Task: estimate the GGA-PBE result for the cubic Li3Au (110) surface (space group #225) (8.8 Å thick).
Answer: density of states within about 0.2 eV of the Fermi level 0.390 states/eV per atom

Q: What does r²SCAN give for the (0001) surface of Ag (space group R-3m) (4.7 Å film)?
A: The density of states within about 0.2 eV of the Fermi level is 0.278 states/eV per atom.

Q: What does GGA-PBEsol give for the orthorhombic TiNiGeSi (100) surface (space group #31) (7.6 Å thick)?
A: The density of states within about 0.2 eV of the Fermi level is 0.491 states/eV per atom.

Q: What does GGA-PBEsol give for the tetragonal Hf2Pd (100) surface (space group #139) (6.5 Å thick)?
A: The density of states within about 0.2 eV of the Fermi level is 0.723 states/eV per atom.

Q: What does GGA-PBE give for monoclinic TiMo5 (space group #10)?
A: The density of states within about 0.2 eV of the Fermi level is 0.606 states/eV per atom.

Q: What does GGA-PBE give for Janus PtSSe (space group P3m1) (remark: doubtful)?
A: The density of states within about 0.2 eV of the Fermi level is 0.151 states/eV per atom.

Task: estimate the r²SCAN result for monoclinic CoNiGeSi (space group #11).
Answer: density of states within about 0.2 eV of the Fermi level 0.351 states/eV per atom

Task: estimate the PBE+D3(BJ) result for a nanosheet of monoclinic Mo2SeTe3 (space group #6) (1-layer).
Answer: density of states within about 0.2 eV of the Fermi level 0.320 states/eV per atom

Task: estimate the WC result for the δ-tungsten mononitride (11-20) surface (space group #187) (14.2 Å thick).
Answer: density of states within about 0.2 eV of the Fermi level 0.494 states/eV per atom

Task: estimate the LDA result for monoclinic ReWS4 (space group #6).
Answer: density of states within about 0.2 eV of the Fermi level 0.441 states/eV per atom

Task: estimate the PW91 result for a slab cut parallel to the (11-20) plane of MgLu (t ≈ 10 Å, outermost Lu atoms replaced with Y).
Answer: density of states within about 0.2 eV of the Fermi level 1.451 states/eV per atom

Task: estimate the GGA-PBEsol result for the orthorhombic NaSn2 (100) surface (space group #69) (9.3 Å thick) (remark: doubtful).
Answer: density of states within about 0.2 eV of the Fermi level 0.470 states/eV per atom

Task: estimate the GGA-PBE result for the (001) surface of B20 NiSi (space group P213) (8.9 Å film).
Answer: density of states within about 0.2 eV of the Fermi level 0.318 states/eV per atom

Task: estimate the GGA-PBE result for the (11-20) surface of Ti2NP (space group R-3m) (6.4 Å film).
Answer: density of states within about 0.2 eV of the Fermi level 0.597 states/eV per atom

Task: estimate the GGA-PBEsol result for the trigonal Ta2NbC3 (10-10) surface (space group #164) (8.2 Å thick).
Answer: density of states within about 0.2 eV of the Fermi level 0.370 states/eV per atom

Q: What does GGA-PBEsol give for a slab cut parallel to the (111) plane of HfIr3 (t ≈ 9 Å, outermost Hf atoms replaced with V)?
A: The density of states within about 0.2 eV of the Fermi level is 1.144 states/eV per atom.